[r2SCAN+rVV10] a shorted capacitor of tetragonal (P4mm) PbTiO3 (001) between Pt(001) electrodes, 17 cation planes thick, ending in PbO, fcc Pt strained to fit the film, abrupt single-domain model, with Ba in place of all the outermost cations at its top interface, polarized away from the top interface (remark: not checked against measurements): zero-field out-of-plane polarisation of the structure at the centre of the film = 85.2 μC/cm², electric flux density at the center of the film = 84.1 μC/cm², strain normal to the interface at the film's mid-thickness, taking bulk with the same in-plane lattice as zero = -0.7 %, average out-of-plane polar off-centering of cations relative to anions in the bulk = 0.41 Å
[HSE06] rutile titanium dioxide (P4_2/mnm), Pt_Ti, net spin 1 μB at charge +1 and 0 μB at charge 0 (remark: depends on the cell's size; such values missed their lab check): 0 K emission peak width (FWHM) for capture of a CBM electron by the +1 charge state = 0.50 eV
[r2SCAN-D4//ωB97X-D3(BJ)] the product complex of the gas-phase ligand exchange Cu(iPr-amd) + SiCl4 → CuCl + SiCl3N(C(CH3)(NCH(CH3)2))(CH(CH3)2), singlet; iPr-amd: N,N'-diisopropylacetamidinate (remark: not checked against measurements): enthalpy relative to the separated reactants at 298 K = -217.5 kJ/mol
[r2SCAN+rVV10] H/Ge(110) surface, H-covered everywhere but the reaction site, reaction Si3H8(g) → Si3H7* + H* (dissociative adsorption) at two bonded surface atoms (bare Ge and bare Ge), 1.36 nm² cell (remark: this method missed its lab check on barriers; a lower path may exist): activation energy from the adsorbed state = 0.82 eV, apparent barrier referenced to separated reactants = 0.32 eV, activation energy for the back reaction = 2.12 eV, overall activation energy, largest rise from any state to a later one = 0.82 eV
[LDA] rock salt ZnO with Na on 16.7% of the cation sites and Ga on 16.7% of the cation sites, stress-free, one quasi-random Zn32Na8Ga8O48 cell (remark: the same calculation in HSE06 missed its lab check): calculated band-gap energy (counting any defect levels) = 1.32 eV
[HISS] m-hafnium oxide, (S_O–V_O) defect complex, on the O site with 3 Hf neighbours at a mean 2.08 Å and the O site with 3 Hf neighbours at a mean 2.08 Å, net spin 0 μB at charge +2 and 1 μB at charge +1, in a metastable form at charge +1 (remark: it has rearranged away from the named sites; such barriers missed their lab check, and real ones can be far lower): activation barrier for capture of an electron at charge +2, Marcus model = 0.03 eV
[PBEsol] zinc-blende-type ZnO alloyed with Y, with cation-site fractions of 4.17% Y and 2.08% compensating vacancies, stress-free, one quasi-random Zn45Y2O48 cell (remark: the same calculation in HSE06 missed its lab check): calculated band-gap energy (counting any defect levels) = 0.79 eV
[HSE06] AlN (aluminum nitride), (Ge_Al–Ge_Al) defect complex, in its lowest form at each charge (remark: the pair may not be bound; not checked against measurements): thermodynamic transition level ε(+2/0) relative to the valence band maximum at a hydrostatic volumetric strain of -1.5% = 4.218 eV, thermodynamic transition level ε(+2/0) relative to the valence band maximum at a hydrostatic volumetric strain of +1.5% = 4.077 eV, defect level E(+2/0) − E_v, (001) biaxial strain of -2% = 4.327 eV, defect level E(+2/0) − E_v, (001) biaxial strain of +2% = 3.938 eV, thermodynamic transition level (+2/0) relative to the valence band maximum, uniaxial stress along [100] giving -1% strain, energetically preferred orientation = 4.181 eV, thermodynamic transition level (+2/0) relative to the valence band maximum, uniaxial stress along [100] giving +1% strain, energetically preferred orientation = 4.108 eV